Computed values

r2SCAN and r2SCAN+rVV10 run on HgBeTe₂ (space group P4̄m2) finished: wavenumber of the highest-lying longitudinal polar phonon = 452 cm-1
r2SCAN + spin-orbit coupling run on YTaO4 (space group P21/c), holes finished: Seebeck coefficient (1e+18 cm⁻³ doping, 900 K) = 775 uV/K, Seebeck coefficient (1e+19 cm⁻³ doping, 900 K) = 577 uV/K, Seebeck coefficient (1e+20 cm⁻³ doping, 900 K) = 379 uV/K, Seebeck coefficient (1e+21 cm⁻³ doping, 900 K) = 185 uV/K
r2SCAN+U run on NiCr2TiO6 (space group R3) finished: F_vib including zero-point energy at 50 K = 74 meV atom⁻¹, F_vib including zero-point energy at 100 K = 74 meV atom⁻¹, F_vib including zero-point energy at 200 K = 68 meV atom⁻¹, F_vib including zero-point energy at 298 K = 56 meV atom⁻¹, F_vib including zero-point energy at 600 K = -15 meV atom⁻¹, F_vib including zero-point energy at 1000 K = -164 meV atom⁻¹
r2SCAN meta-GGA run on CaLu₂O₄ (space group Fd3̄m), at 300 K finished: third-order anharmonic force in classically sampled thermal configurations as a percent of the harmonic force = 16, percentage share of four-phonon interactions in the scattering of heat-conducting phonons = 3, coherence contribution to lattice thermal conductivity in percent = 3
r2SCAN meta-GGA run on Dy₂OS₂ (space group P2₁/c), at 300 K finished: median mean free path of heat carriers = 45 nm, median group velocity of heat-carrying phonons = 2.3 km/s, thermal-conductivity-weighted median phonon lifetime = 17 ps
r2SCAN+rVV10 run on ZnIn2Se2S2 (space group P1), at 300 K finished: third-order anharmonic force in classically sampled thermal configurations as a percent of the harmonic force = 19, percentage share of four-phonon interactions in the scattering of heat-conducting phonons = 9, coherence contribution to lattice thermal conductivity in percent = 1
HSE06 + spin-orbit coupling run on YSbS₃ (space group P2₁/m), hole-type charge carriers finished: Seebeck coefficient (1e+18 cm⁻³ doping, 900 K) = 633 uV/K, Seebeck coefficient (1e+19 cm⁻³ doping, 900 K) = 437 uV/K, Seebeck coefficient (1e+20 cm⁻³ doping, 900 K) = 249 uV/K, Seebeck coefficient (1e+21 cm⁻³ doping, 900 K) = 91 uV/K
r2SCAN meta-GGA run on Zr₃SnO₈ (space group P4̄3m) (remark: signs depend on the cell's orientation) finished: e14 coefficient = 1.95 C/m2